Simulation summary

Formula; Symmetry; Theory; Volume [Å³ per atom]
MgHgZnS3; Pmm2; GGA-PBEsol; 22.2